Calculated properties

crystal & symmetry & case & functional & remark & result \\
\hline
C4H10N2O4 & P212121 & -1.5% biaxial strain in the (001) plane & r2SCAN+D3(BJ) & - & conduction-band effective mass 3.23 m_0 \\
monoclinic B3InNP3 & Pm & - & PBEsol & doubtful: the result may have an error that comes from the set-up or the analysis & reflectivity at 589 nm 36.19 %; optical constant n at 589 nm 2.928; extinction coefficient at 589 nm 1.710 \\
trigonal intermetallic Fe2Co3Sn & P-3m1 & - & mBEEF & - & electronic DOS in a window of about ±0.4 eV centered on the Fermi energy 0.425 states/eV per atom; spin polarisation near the Fermi level -31.88 %; largest on-site spin moment 3.091 μ_B \\
NaCrSe2 & P-3m1 & - & r²SCAN & - & aggregate shear-wave velocity VS 2.710 km/s; Debye temperature ΘD from the average sound velocity 325.2 K \\
tetragonal intermetallic LiNbIrAl & P-42m & +0.8% biaxial strain in the (100) plane & PET-MAD-S 1.6 (machine-learned potential) & - & strain energy 0.806 meV atom⁻¹; average in-plane stress (σxx + σyy)/2 (tensile > 0) 1.136 GPa \\
tetragonal GeSeU & I4/mmm & +0.5% uniaxial strain along [001] & PBEsol & - & net magnetization 0.61 μB/atom \\
triclinic C12H16Cl4N2O6Pt & P-1 & at 4 GPa & EV93 & - & conduction-band effective mass 1.70 m_0 \\
rhombohedral intermetallic CuAu2AgIn2 & R3m & - & PET-OMat-S (machine-learned potential) & - & elastic modulus C11 66.50 GPa; elastic modulus C12 71.04 GPa; elastic modulus C13 70.00 GPa; elastic modulus C33 80.34 GPa; elastic modulus C44 1.53 GPa \\
Ga3BN2P2 & P3m1 & - & LAK & - & heat of formation -0.36 eV atom⁻¹ \\
orthorhombic intermetallic VPdCoNi & Pmmm & - & LDA & without LO-TO splitting & ω_max(Γ) 269 1/cm \\
rhombohedral C3N6Sc2 & R-3c & at 2.5 GPa & HSE06 & - & volume change -3.273 % \\
C4H4GaI3N2 & P-1 & -1.2% biaxial strain in the (010) plane & vdW-DF-C09 & - & calculated smallest valence-to-conduction band gap at the same k-point 2.054 eV \\